First-principles data

With vdW-DF-C09, we obtain for a neutral Pb-on-Zr antisite (5-fold site) in hexagonal Zr5Pb3 (P63/mcm) (supercell of 32 atoms) an average DOS within approximately ±0.4 eV of the Fermi level of 0.756 states/eV per atom.
With r2SCAN+SOC, we obtain for a Ge dopant on a Si site (4-fold site) in orthorhombic Ca2Ni4AlSi3 (C222) (1 out of 9) an average DOS within approximately ±0.4 eV of the Fermi level of 0.600 states/eV per atom.
Calculations on ScIrO4 (P21/c) with TM yield an average DOS within approximately ±0.4 eV of the Fermi level of 0.583 states/eV per atom.
Calculations on tetragonal Hf2RhNiCu2Al2 (P-4m2) with r2SCAN-L yield an average DOS within approximately ±0.4 eV of the Fermi level of 0.510 states/eV per atom.
With DFT-r2SCAN, we obtain for a neutral Pt-on-Y antisite in orthorhombic Y2RhPt5 (Pbam) (supercell of 32 atoms) an average DOS within approximately ±0.4 eV of the Fermi level of 0.795 states/eV per atom.
Calculations on a neutral Ag vacancy (site 3 of 4) in monoclinic Ag7Cu2 (C2/m) (supercell of 36 atoms) with optB88-vdW yield an average DOS within approximately ±0.4 eV of the Fermi level of 0.281 states/eV per atom.
Calculations on an Al dopant on a Si site (6-fold site) in rhombohedral TiCoSi4 (R-3m) (1 out of 16) with DFT-r2SCAN yield an average DOS within approximately ±0.4 eV of the Fermi level of 0.336 states/eV per atom.
With BEEF-vdW, we obtain for orthorhombic Mn2CoCu3Ni2 (Fmmm) an average DOS within approximately ±0.4 eV of the Fermi level of 0.681 states/eV per atom, a spin polarisation of the electronic states near the Fermi level of -26.35 %, a largest single-site spin moment (m_max) of 3.523 μB and a ΔE_mix vs. P4/mmm MnCo2Ni and P4/mmm MnCu2Ni of 5.874 meV per atom.
With DFT-PBEsol, we obtain for an Ag dopant on a Mg site in cubic MgScZnIn (F-43m) (1 out of 8) an average DOS within approximately ±0.4 eV of the Fermi level of 0.372 states/eV per atom.
With vdW-DF-cx, we obtain for Hf2TiSnTe2S6 (Pm) an average DOS within approximately ±0.4 eV of the Fermi level of 0.237 states/eV per atom.
With PBEsol+SOC, we obtain for rhombohedral BaMoO3 (R-3m) an average DOS within approximately ±0.4 eV of the Fermi level of 0.408 states/eV per atom.
With TM, we obtain for a F dopant on a N site in hexagonal NbMoN2 (P63/mmc) (with 6.25% fluorine) (remark: doubtful: the cells may differ in a second way, such as a distortion that only some of them made, so their differences needn't come from the stated change) an average DOS within approximately ±0.4 eV of the Fermi level of 0.303 states/eV per atom.
With WC, we obtain for a Ta dopant on a vanadium site in tetragonal Nb6VPd (I4/mmm) (1 out of 4) an average DOS within approximately ±0.4 eV of the Fermi level of 1.022 states/eV per atom.
Calculations on a neutral W vacancy (next to 6 Se) in trigonal TaWSSe3 (P3m1) (supercell of 36 atoms) with v2-sregTM yield an average DOS within approximately ±0.4 eV of the Fermi level of 0.569 states/eV per atom.
With GAM, we obtain for hexagonal Y6NiSn2 (P-62m) an average DOS within approximately ±0.4 eV of the Fermi level of 1.229 states/eV per atom.
With DFT-r2SCAN, we obtain for a Nb dopant on a Ta site in monoclinic TaMoAs4 (Cm) (1 out of 6) an average DOS within approximately ±0.4 eV of the Fermi level of 0.422 states/eV per atom.
With DFT-r2SCAN, we obtain for a neutral Ag vacancy (site 1 of 3) in monoclinic Ag5SnSe6 (C2/m) (supercell of 36 atoms) an average DOS within approximately ±0.4 eV of the Fermi level of 0.399 states/eV per atom.
Calculations on Cr3Si-type V3Au with HSEsol yield an average DOS within approximately ±0.4 eV of the Fermi level of 0.841 states/eV per atom.
With DFT-PBEsol, we obtain for Nb3WMo4 (P4/mmm) an average DOS within approximately ±0.4 eV of the Fermi level of 0.578 states/eV per atom, a Hill shear modulus of 98.53 GPa, a Young's modulus (Voigt–Reuss–Hill average) of 261.0 GPa, a stiffness matrix element C11 of 434.3 GPa, a stiffness matrix element C12 of 161.1 GPa and a stiffness matrix element C13 of 153.4 GPa.
Calculations on a Sb dopant on a Nb site in hexagonal Nb3S4 (P63/m) (1 out of 12) with GFN1-xTB (tight binding) yield an average DOS within approximately ±0.4 eV of the Fermi level of 0.797 states/eV per atom.
Calculations on a neutral Zr vacancy (site 1 of 3) in orthorhombic Zr5Ge3 (Fmmm) (supercell of 32 atoms) with r2SCAN+SOC yield an average DOS within approximately ±0.4 eV of the Fermi level of 0.806 states/eV per atom.
Calculations on Chevrel phase CaMo6S8 with GFN1-xTB (tight binding) yield an average DOS within approximately ±0.4 eV of the Fermi level of 0.688 states/eV per atom.
Calculations on Ir substituting for Co (11-fold site) in Co3Ga4 (R-3m) (1 in 12) with DFT-r2SCAN yield an average DOS within approximately ±0.4 eV of the Fermi level of 0.667 states/eV per atom.
With DFT-PBEsol, we obtain for Sc4AsTe3Se (Cm) an average DOS within approximately ±0.4 eV of the Fermi level of 0.355 states/eV per atom, a Hill shear modulus of 37.51 GPa, a Young's modulus (Voigt–Reuss–Hill average) of 92.36 GPa, an ω_max(Γ) of the simulation cell of 248.1 1/cm, a ΔE_mix vs. I4/m Sc4AsSe4 and I4/m Sc4AsTe4 of 18.32 meV per atom and a Poisson's ratio (Voigt–Reuss–Hill average) of 0.231.